First-principles data

OsGa₂ (Fddd)
functional: PBEsol
shear modulus (Hill average): 104.6 GPa
Young's modulus (Hill average): 268.1 GPa
Poisson's ratio (Hill average): 0.281
longitudinal speed of sound in a polycrystal: 5.139 km/s
transverse speed of sound in a polycrystal: 2.836 km/s

InAl₃SbAs₃ (P1)
functional: r2SCAN
shear modulus (Hill average): 36.94 GPa
Young's modulus (Hill average): 93.20 GPa
Poisson's ratio (Hill average): 0.262
Vickers hardness (empirical estimate): 5.578 GPa
longitudinal speed of sound in a polycrystal: 5.115 km/s

RbKHgTe (F-43m)
functional: PET-MAD-S 1.6 (machine-learned potential)
shear modulus (Hill average): 8.59 GPa
Young's modulus (Hill average): 21.76 GPa
elastic constant C11: 23.23 GPa
elastic constant C12: 11.60 GPa
elastic constant C44: 11.16 GPa
Poisson's ratio (Hill average): 0.266

LiSbS (P21/m)
functional: vdW-DF2
shear modulus (Hill average): 16.46 GPa
Young's modulus (Hill average): 40.48 GPa
Poisson's ratio (Hill average): 0.230
longitudinal speed of sound in a polycrystal: 3.688 km/s
transverse speed of sound in a polycrystal: 2.185 km/s
elastic Debye temperature: 243.8 K